Calculations on triclinic C26H36NiO4P2 in P-1 with r2SCAN+rVV10 yield an occupation n_3d per Ni atom of 8.4, a normalized first moment of the occupied Ni 3d projected density of states about the VBM of -2.12 eV, an occupation n_1s per H atom of 0.6, a normalized first moment of the occupied H 1s projected density of states about the VBM of -6.49 eV, an occupation n_2p per C atom of 2.9 and a normalized first moment of the occupied C 2p projected density of states about the VBM of -5.98 eV. Calculations on cubic cesium magnesium fluoride (CsMgF3) in Pm-3m with r²SCAN yield an occupation n_5p per Cs atom of 5.9, a normalized first moment of the occupied Cs 5p projected density of states about the VBM of -3.69 eV, an occupation n_2p per F atom of 5.8 and a normalized first moment of the occupied F 2p projected density of states about the VBM of -1.14 eV. With r2SCAN+rVV10, we obtain for La2YBi3 in I4/mmm an occupation n_6p per Bi atom of 3.8 and an EF-referenced center of mass of the occupied Bi 6p partial DOS of -1.88 eV. With r2SCAN+rVV10, we obtain for monoclinic Cd1 Na2 Pu1 Se4 in P2/m an occupation n_4d per Cd atom of 10, a normalized first moment of the occupied Cd 4d projected density of states about the VBM of -7.83 eV, an occupation n_6d per Pu atom of 2.4, an occupation n_5f per Pu atom of 5.1, a normalized first moment of the occupied Pu 5f projected density of states about the VBM of -1.35 eV and an occupation n_4p per Se atom of 4.8. Calculations on Ti8GeSb2 in C2/m with r²SCAN yield an occupation n_3d per Ti atom of 3.0, an EF-referenced center of mass of the occupied Ti 3d partial DOS of -1.44 eV, an occupation n_4s per Ge atom of 1.4, an EF-referenced center of mass of the occupied Ge 4s partial DOS of -9.15 eV, an occupation n_4p per Ge atom of 3.3 and an EF-referenced center of mass of the occupied Ge 4p partial DOS of -3.10 eV. Calculations on monoclinic neodymium hydroxysulfate (Nd(SO4)(OH)) in P21/c with r²SCAN yield an occupation n_5d per Nd atom of 1.1, a normalized first moment of the occupied Nd 5d projected density of states about the VBM of -3.25 eV, an occupation n_1s per H atom of 0.3, a normalized first moment of the occupied H 1s projected density of states about the VBM of -4.64 eV, an occupation n_3p per S atom of 1.2 and a normalized first moment of the occupied S 3p projected density of states about the VBM of -6.08 eV. With r²SCAN, we obtain for cubic Cu6 Fe1 Ge1 S8 in F-43m an occupation n_4p per Ge atom of 2.1, an occupation n_3p per S atom of 4.8 and an EF-referenced center of mass of the occupied S 3p partial DOS of -3.81 eV. Calculations on hexagonal N1 Zn1 Zr2 in P63/mmc with r²SCAN yield an occupation n_4d per Zr atom of 2.9, an EF-referenced center of mass of the occupied Zr 4d partial DOS of -2.40 eV, an occupation n_3d per Zn atom of 9.9, an EF-referenced center of mass of the occupied Zn 3d partial DOS of -6.80 eV, an occupation n_2p per N atom of 4.1 and an EF-referenced center of mass of the occupied N 2p partial DOS of -5.16 eV.